With DFT-HSE06, we obtain for Ba3SiS4O (No. 160) (remark: without LO-TO splitting) a maximum zone-center phonon frequency (no LO-TO splitting) of 895 cm-1.
Calculations on TiNbRu3Al (No. 38) with MACE-MPA-0 (machine-learned potential) (remark: without LO-TO splitting) yield a maximum zone-center phonon frequency (no LO-TO splitting) of 311 cm-1.
Calculations on Ca2Rh2Zn (No. 71) with HISS (remark: doubtful: it relaxed to a cell whose proportions differ from the given one's by over 8%; without LO-TO splitting) yield a maximum zone-center phonon frequency (no LO-TO splitting) of 241 cm-1.
With DFT-PBEsol, we obtain for HfTaIn4 (No. 123) (-2% biaxial strain parallel to (001)) (remark: without LO-TO splitting) a maximum zone-center phonon frequency (no LO-TO splitting) of 171 cm-1.